With r²SCAN, we obtain for the Mg-Sc-Pt compound Mg3Sc3Pt2 (P-62m, hexagonal) a ρ of 6.074 g/cm3, a nearest-neighbor distance averaged over all atoms of 2.847 angstrom, an a-axis length of 7.477 angstrom, a lattice constant c of 3.376 angstrom and a mean bond length between the Pt site and its 11 nearest neighbours of 2.938 angstrom. As measured, CdSe (cadmoselite, wurtzite type, P63mc) at ambient pressure has a density of 5.66 g/cm³ (X-ray density). With PBEsol, we obtain for the cadmium selenide CdSe (P2_1/m, monoclinic) (pressure: 1.5 GPa) a ρ of 5.901 g/cm3, a nearest-neighbor distance averaged over all atoms of 2.580 angstrom and an avg. 1NN shell distance (Cd site) of 2.743 angstrom. Calculations on the Ru-Ni-Al compound Ru4NiAl5 (P4/mmm, tetragonal) with r²SCAN yield a ρ of 7.639 g/cm3, a nearest-neighbor distance averaged over all atoms of 2.557 angstrom, an a-axis length of 2.980 angstrom, a lattice constant c of 14.63 angstrom and a mean bond length between the Ni site and its 8 nearest neighbours of 2.545 angstrom. With r²SCAN, we obtain for Cd2HgIn3Sb3S3 (Cm, monoclinic) a ρ of 5.555 g/cm3, a nearest-neighbor distance averaged over all atoms of 2.615 angstrom, an a-axis length of 7.713 angstrom, a unit-cell edge length b of 13.38 angstrom, a lattice constant c of 7.579 angstrom and a conventional unit cell angle β of 109.8 degrees. Calculations on the Ca-Li-Bi compound CaLiBi (I4/mmm, tetragonal) with r²SCAN yield a ρ of 5.083 g/cm3, a nearest-neighbor distance averaged over all atoms of 3.126 angstrom, an a-axis length of 4.500 angstrom, a lattice constant c of 16.52 angstrom and a mean bond length between the Li site and its 12 nearest neighbours of 3.294 angstrom. Calculations on the cadmium silicide Cd2Si (Fm-3m, cubic) with r²SCAN yield a ρ of 6.344 g/cm3, a nearest-neighbor distance averaged over all atoms of 2.781 angstrom, an a-axis length of 6.421 angstrom and a mean bond length between the Cd site and its 4 nearest neighbours of 2.781 angstrom. Calculations on the tin hafnium oxide SnHfO3 (R3m, rhombohedral) with r²SCAN yield a ρ of 7.975 g/cm3, a nearest-neighbor distance averaged over all atoms of 2.058 angstrom, an a-axis length of 5.868 angstrom, a lattice constant c of 7.231 angstrom and a mean bond length between the Sn site and its 6 nearest neighbours of 2.634 angstrom. Calculations on the lithium vanadium oxide Li3VO4 (I-42m, tetragonal) with r²SCAN yield a ρ of 2.687 g/cm3, a nearest-neighbor distance averaged over all atoms of 1.808 angstrom, an a-axis length of 4.416 angstrom, a lattice constant c of 8.605 angstrom and a mean bond length between the Li site and its 4 nearest neighbours of 1.964 angstrom. Calculations on In3BN2P2 (P-4m2, tetragonal) with r²SCAN yield a ρ of 5.510 g/cm3, a nearest-neighbor distance averaged over all atoms of 2.133 angstrom, an a-axis length of 3.553 angstrom, a lattice constant c of 10.63 angstrom and an avg. 1NN shell distance (In site) of 2.172 angstrom. With r²SCAN, we obtain for the magnesium calcium telluride MgCaTe2 (P4/mmm, tetragonal) a ρ of 4.468 g/cm3, a nearest-neighbor distance averaged over all atoms of 3.095 angstrom, an a-axis length of 4.377 angstrom, a lattice constant c of 6.200 angstrom and a mean bond length between the Mg site and its 6 nearest neighbours of 3.097 angstrom. With r²SCAN, we obtain for RbScSe2 (P-3m1) a ρ of 4.289 g/cm3, a nearest-neighbor distance averaged over all atoms of 2.920 angstrom, an a-axis length of 4.004 angstrom, a lattice constant c of 8.042 angstrom and a mean bond length between the Rb site and its 6 nearest neighbours of 3.427 angstrom. Calculations on In2Ga2AlSb5 (Imm2) with r²SCAN yield a ρ of 5.315 g/cm3, a nearest-neighbor distance averaged over all atoms of 2.693 angstrom, an a-axis length of 4.460 angstrom, a unit-cell edge length b of 22.34 angstrom, a lattice constant c of 6.303 angstrom and a mean bond length between the Sb site and its 4 nearest neighbours of 2.734 angstrom. Calculations on RbMg4Bi3 (P4/mmm) with r²SCAN yield a ρ of 5.122 g/cm3, a nearest-neighbor distance averaged over all atoms of 3.056 angstrom, an a-axis length of 4.791 angstrom and an avg. 1NN shell distance (Bi site) of 2.966 angstrom. With r²SCAN, we obtain for the sodium silver scandium chloride NaAg2ScCl6 (R-3, rhombohedral) a ρ of 3.442 g/cm3, a nearest-neighbor distance averaged over all atoms of 2.550 angstrom, an a-axis length of 6.843 angstrom, a lattice constant c of 17.72 angstrom, an average distance from Na to its 6 nearest neighbors of 2.774 angstrom and an average distance from Ag to its 6 nearest neighbors of 2.814 angstrom. With r²SCAN, we obtain for MgTa2C (R-3m) a ρ of 10.54 g/cm3, a nearest-neighbor distance averaged over all atoms of 2.403 angstrom, an a-axis length of 3.102 angstrom, a lattice constant c of 22.60 angstrom and a mean bond length between the Ta site and its 3 nearest neighbours of 2.170 angstrom. Calculations on the Y-Rh-In compound Y2Rh2In (Immm, orthorhombic) with r²SCAN yield a ρ of 7.786 g/cm3, a nearest-neighbor distance averaged over all atoms of 2.777 angstrom, an a-axis length of 4.394 angstrom, a unit-cell edge length b of 5.889 angstrom, a lattice constant c of 8.215 angstrom and a mean bond length between the Rh site and its 10 nearest neighbours of 2.945 angstrom. With r²SCAN, we obtain for LaTi2Ir2 (I4/mmm) a ρ of 10.26 g/cm3, a nearest-neighbor distance averaged over all atoms of 2.702 angstrom, an a-axis length of 4.300 angstrom, a lattice constant c of 10.84 angstrom and a mean bond length between the Ti site and its 4 nearest neighbours of 2.546 angstrom. Calculations on Ag4SiGeSe2S4 (Cm, monoclinic) with r²SCAN yield a ρ of 4.916 g/cm3, a nearest-neighbor distance averaged over all atoms of 2.303 angstrom, an a-axis length of 7.196 angstrom, a unit-cell edge length b of 11.81 angstrom, a lattice constant c of 7.199 angstrom and a conventional unit cell angle β of 115.4 degrees. With r²SCAN, we obtain for HfMoZn4 (F-43m) a ρ of 10.07 g/cm3, a nearest-neighbor distance averaged over all atoms of 2.635 angstrom, an a-axis length of 7.071 angstrom and a mean bond length between the Hf site and its 16 nearest neighbours of 2.965 angstrom. Calculations on Ca4AsSe2Cl (I4/mmm, tetragonal) with r²SCAN yield a ρ of 3.402 g/cm3, a nearest-neighbor distance averaged over all atoms of 2.910 angstrom, an a-axis length of 5.899 angstrom, a lattice constant c of 12.03 angstrom and a mean bond length between the Se site and its 6 nearest neighbours of 2.972 angstrom. With r²SCAN, we obtain for V2Ir3Sn (P4/mmm) a ρ of 14.95 g/cm3, a nearest-neighbor distance averaged over all atoms of 2.672 angstrom, an a-axis length of 2.832 angstrom, a lattice constant c of 11.04 angstrom and a mean bond length between the Sn site and its 12 nearest neighbours of 2.853 angstrom. With PBEsol, we obtain for CaMg6In2 (P4/mmm) a ρ of 3.112 g/cm3, a nearest-neighbor distance averaged over all atoms of 2.992 angstrom, an a-axis length of 4.530 angstrom, a lattice constant c of 10.81 angstrom and a mean bond length between the Ca site and its 16 nearest neighbours of 3.695 angstrom. Calculations on the chromium iridium sulfide CrIrS (Cmcm, orthorhombic) with r2SCAN+D3(BJ) yield a ρ of 9.451 g/cm3, a nearest-neighbor distance averaged over all atoms of 2.375 angstrom, an a-axis length of 3.660 angstrom, a unit-cell edge length b of 14.16 angstrom, a lattice constant c of 3.745 angstrom and a mean bond length between the S site and its 4 nearest neighbours of 2.412 angstrom. Calculations on Be2Zn3Se4Te (Imm2, orthorhombic) with r²SCAN yield a ρ of 5.067 g/cm3, a nearest-neighbor distance averaged over all atoms of 2.383 angstrom, an a-axis length of 3.920 angstrom, a unit-cell edge length b of 3.931 angstrom, a lattice constant c of 27.97 angstrom and a mean bond length between the Be site and its 4 nearest neighbours of 2.334 angstrom.